Calculated properties

Crystal, Space group, Case, Theory, Computed Eg [eV]
Hf3 Sn1, "Pm3̄n, cubic", constrained to the Nb₃Sn lattice, HSE06, 0.00
ordered Sb₂S₀.₅Se₁.₅Te, "R3m, rhombohedral", -, HSE06+D3(BJ), 0.65
C9H5N, P-1, at 1.5 GPa, HSE06+D3(BJ), 3.73
kravtsovite (PdAg₂S), -, -, HSE06, 0.00
Ag6 As2 Sr1, "P4/mmm, tetragonal", under an applied pressure of 6 GPa, TPSS, 0.00
Hf1 N1 Nb1, "P4/nmm, tetragonal", -, HSE06, 0.00
Ge5SSe3Te, R3m, R3m order with 7% unlike pairs, BLYP, 0.22
Mg3BN3, P4/mmm, "+1.5% uniaxial strain along [001], other dimensions held", HSE06, 1.46